compound; space group; theory; result
GaMgMnO4; P4122; r2SCAN+U; "number of 3d electrons per manganese atom in filled states 4.9; manganese 3d band centre (filled states only, valence band top at zero) -3.70 eV; number of 4s electrons per gallium atom in filled states 0.5; gallium 4s band centre (filled states only, valence band top at zero) -6.55 eV; number of 4p electrons per gallium atom in filled states 0.7; gallium 4p band centre (filled states only, valence band top at zero) -4.79 eV"
LaP3Y2; Immm; r2SCAN; "number of 5d electrons per lanthanum atom in filled states 2.0; number of 4f electrons per lanthanum atom in filled states 0.2; centroid of the occupied La 4f PDOS (E_F = 0) -1.42 eV; number of 4d electrons per yttrium atom in filled states 1.9; number of 3p electrons per phosphorus atom in filled states 4.0; centroid of the occupied P 3p PDOS (E_F = 0) -1.92 eV"
F6H3OSb; I213; r2SCAN+rVV10; "number of 5s electrons per antimony atom in filled states 0.6; antimony 5s band centre (filled states only, valence band top at zero) -6.70 eV; number of 5p electrons per antimony atom in filled states 0.8; antimony 5p band centre (filled states only, valence band top at zero) -3.47 eV; number of 2p electrons per oxygen atom in filled states 4.9; oxygen 2p band centre (filled states only, valence band top at zero) -4.12 eV"
Mn4As3P; Pmm2; r2SCAN; "number of 3p electrons per phosphorus atom in filled states 4.0; centroid of the occupied P 3p PDOS (E_F = 0) -3.84 eV"
AcF7Rh; P21; r2SCAN; "number of 4d electrons per rhodium atom in filled states 6.6; rhodium 4d band centre (filled states only, valence band top at zero) -3.30 eV; number of 6d electrons per actinium atom in filled states 0.8; actinium 6d band centre (filled states only, valence band top at zero) -4.03 eV; number of 5f electrons per actinium atom in filled states 0.3; actinium 5f band centre (filled states only, valence band top at zero) -3.49 eV"
Cl4FRb2V; P4/mmm; r2SCAN+U+rVV10; "number of 2p electrons per fluorine atom in filled states 5.6; fluorine 2p band centre (filled states only, valence band top at zero) -4.98 eV"
CGaHf2; R3m; r2SCAN; "number of 5d electrons per hafnium atom in filled states 2.9; centroid of the occupied Hf 5d PDOS (E_F = 0) -2.77 eV; number of 4s electrons per gallium atom in filled states 1.2; centroid of the occupied Ga 4s PDOS (E_F = 0) -5.85 eV; number of 4p electrons per gallium atom in filled states 2.2; centroid of the occupied Ga 4p PDOS (E_F = 0) -2.20 eV"
AgKO8Re2; C2/m; r2SCAN; "number of 3p electrons per potassium atom in filled states 6.0; potassium 3p band centre (filled states only, valence band top at zero) -11.80 eV; number of 4d electrons per silver atom in filled states 9.9; silver 4d band centre (filled states only, valence band top at zero) -1.13 eV; number of 5d electrons per rhenium atom in filled states 3.9; rhenium 5d band centre (filled states only, valence band top at zero) -5.40 eV"
Se4Ta3Te2; P-6m2; r2SCAN+rVV10; "number of 4p electrons per selenium atom in filled states 4.4; centroid of the occupied Se 4p PDOS (E_F = 0) -3.21 eV"
C11H13BrO2Se; Cc; r2SCAN+rVV10; "number of 4p electrons per selenium atom in filled states 3.9; selenium 4p band centre (filled states only, valence band top at zero) -2.74 eV; number of 4p electrons per bromine atom in filled states 5.1; bromine 4p band centre (filled states only, valence band top at zero) -2.84 eV"
SrPdGe2; Cmcm; r2SCAN; "number of 4d electrons per palladium atom in filled states 9.3; centroid of the occupied Pd 4d PDOS (E_F = 0) -3.61 eV; number of 4s electrons per germanium atom in filled states 1.5; centroid of the occupied Ge 4s PDOS (E_F = 0) -8.53 eV; number of 4p electrons per germanium atom in filled states 3.0; centroid of the occupied Ge 4p PDOS (E_F = 0) -2.80 eV"
LaMn9Si4; I4/mcm; r2SCAN; "number of 3p electrons per silicon atom in filled states 3.3; centroid of the occupied Si 3p PDOS (E_F = 0) -3.78 eV"
Sr2PtSn6; P-3m1; r2SCAN; "number of 5d electrons per platinum atom in filled states 9.1; centroid of the occupied Pt 5d PDOS (E_F = 0) -3.69 eV; number of 5s electrons per tin atom in filled states 1.6; centroid of the occupied Sn 5s PDOS (E_F = 0) -7.23 eV; number of 5p electrons per tin atom in filled states 2.8; centroid of the occupied Sn 5p PDOS (E_F = 0) -3.02 eV"
AsSc4SeTe2; P2/m; r2SCAN; "number of 5s electrons per tellurium atom in filled states 1.7; centroid of the occupied Te 5s PDOS (E_F = 0) -12.49 eV; number of 5p electrons per tellurium atom in filled states 4.7; centroid of the occupied Te 5p PDOS (E_F = 0) -4.08 eV; number of 4p electrons per selenium atom in filled states 4.7; centroid of the occupied Se 4p PDOS (E_F = 0) -5.28 eV"
Ca2CeP4Pa; P2/m; r2SCAN; "number of 5d electrons per cerium atom in filled states 2.1; number of 4f electrons per cerium atom in filled states 1.2; centroid of the occupied Ce 4f PDOS (E_F = 0) -0.38 eV; number of 6d electrons per protactinium atom in filled states 2.9; number of 5f electrons per protactinium atom in filled states 1.6; centroid of the occupied Pa 5f PDOS (E_F = 0) -1.79 eV"
Br3F2ITl6; C2/m; r2SCAN+rVV10; "number of 4p electrons per bromine atom in filled states 5.3; bromine 4p band centre (filled states only, valence band top at zero) -1.82 eV; number of 2p electrons per fluorine atom in filled states 5.6; fluorine 2p band centre (filled states only, valence band top at zero) -3.18 eV"
TiNiPt2; I4/mmm; r2SCAN; "number of 3d electrons per titanium atom in filled states 2.8; centroid of the occupied Ti 3d PDOS (E_F = 0) -2.69 eV; number of 3d electrons per nickel atom in filled states 8.9; centroid of the occupied Ni 3d PDOS (E_F = 0) -1.42 eV; number of 5d electrons per platinum atom in filled states 8.9; centroid of the occupied Pt 5d PDOS (E_F = 0) -3.94 eV"
AsAuC2Sc4; P-6m2; r2SCAN; "number of 3d electrons per scandium atom in filled states 1.7; number of 5d electrons per gold atom in filled states 9.7; centroid of the occupied Au 5d PDOS (E_F = 0) -5.07 eV; number of 2p electrons per carbon atom in filled states 3.5; centroid of the occupied C 2p PDOS (E_F = 0) -2.16 eV; number of 4s electrons per arsenic atom in filled states 1.6"
Fe2GaInRh2Ti2; P-4m2; r2SCAN; "number of 4p electrons per gallium atom in filled states 2.6; centroid of the occupied Ga 4p PDOS (E_F = 0) -3.42 eV"
K2ScCrO4; P2/m; r2SCAN+U; "number of 3p electrons per potassium atom in filled states 5.9; potassium 3p band centre (filled states only, valence band top at zero) -13.48 eV; number of 3d electrons per scandium atom in filled states 1.2; scandium 3d band centre (filled states only, valence band top at zero) -3.08 eV; number of 3d electrons per chromium atom in filled states 4.1; chromium 3d band centre (filled states only, valence band top at zero) -2.00 eV"
Ba2Ga5Pd3; Ibam; r2SCAN; "number of 4p electrons per gallium atom in filled states 2.2; centroid of the occupied Ga 4p PDOS (E_F = 0) -2.69 eV"
Ga6Sc5Ti; C2/m; r2SCAN; "number of 4p electrons per gallium atom in filled states 2.4; centroid of the occupied Ga 4p PDOS (E_F = 0) -2.69 eV"
Cs4F10Sr3; I4/mmm; r2SCAN; "number of 5p electrons per cesium atom in filled states 5.9; cesium 5p band centre (filled states only, valence band top at zero) -5.04 eV; number of 2p electrons per fluorine atom in filled states 5.8; fluorine 2p band centre (filled states only, valence band top at zero) -0.66 eV"
BaCdF7Sc; Cmcm; r2SCAN; "number of 5p electrons per barium atom in filled states 6.0; barium 5p band centre (filled states only, valence band top at zero) -8.60 eV; number of 4d electrons per cadmium atom in filled states 10; cadmium 4d band centre (filled states only, valence band top at zero) -4.80 eV; number of 3d electrons per scandium atom in filled states 1.0; scandium 3d band centre (filled states only, valence band top at zero) -2.33 eV"